compound, space group, system, method, remark, result, measured
hexagonal Zn6HfSc2, P6/mmm, -, MACE-MPA-0 (machine-learned potential), -, bulk modulus B 83 GPa, -
YCsO2, P63/mmc, -, MACE-MPA-0 (machine-learned potential), -, atomic volume 21.4 Å3/atom, -
rhombohedral SnSb2Te4, R-3m, -1.5% axial strain along [1-100] at fixed cross-section, rVV10, doubtful: the gap is so narrow that the bands may be crossed or inverted, calculated lowest direct band-gap energy E_dir 0.086 eV, -
triclinic InSb2Te, P-1, -, PBEsol, -, atomic volume 29.3 Å3/atom, -
rhombohedral Mg2SeTe, R-3m, [1-100] axis strained uniaxially by -0.5%, r2SCAN, without LO-TO splitting, top zone-centre optical mode 309 cm^-1, -
tetragonal ZnCaO2, P4/mmm, -, HSE06, -, atomic volume 12.4 Å3/atom, -
monoclinic Ti2ZrSSe5, Cm, -, rVV10, -, density of electronic states g(E) within roughly 0.4 eV on either side of the Fermi level 0.344 states/eV per atom; maximum phonon frequency at Γ (simulation cell) 301.7 cm^-1, -
tetragonal GaY3MgSi, I4/mmm, -, PET-OMAD-S (machine-learned potential), -, formation energy from the elements -0.46 eV/atom, -
monoclinic TaSrO2, C2/m, -, HSE06, "doubtful: a missing or small moment may come from starting with too little spin, or none", density of electronic states g(E) within roughly 0.4 eV on either side of the Fermi level 0.382 states/eV per atom, -
post-perovskite MgSiO3, -, [010] axis strained uniaxially by +2%, HSE06, -, calculated lowest direct band-gap energy E_dir 6.843 eV, "unstrained MgSiO3 (enstatite, Pbca): band gap 8.8 eV (300 K, normal-incidence specular reflectance)"
In2BNAs2, Cm, on the lattice of In2BNP2, PBEsol, without LO-TO splitting, top zone-centre optical mode 1021 cm^-1, -
cubic AlCaF6, Fm-3m, +1.5% axial strain along [111] at fixed cross-section, r2SCAN, -, calculated E_g 0.00 eV, -
trigonal Al6NP4As, P3m1, -, PET-OMAD-S (machine-learned potential), without LO-TO splitting, top zone-centre optical mode 683 cm^-1, -
rhombohedral CuSr, R-3m, -, MS1, doubtful: it includes the strain energy of another functional's geometry, formation energy from the elements -0.08 eV/atom, -
cubic Rh6Sc2B, Fm-3m, in the unit cell of Ti2Rh6B, PBEsol, -, density of electronic states g(E) within roughly 0.2 eV on either side of the Fermi level 0.551 states/eV per atom, -
rhombohedral Cd3BeS2Se2, R3m, +1% biaxial strain parallel to (10-10), HSE06, -, calculated E_g 1.71 eV, -